Computed values

r²SCAN+rVV10 run on CsS14TaW6 (P-6) finished: shear modulus = 21 GPa, Young modulus = 52 GPa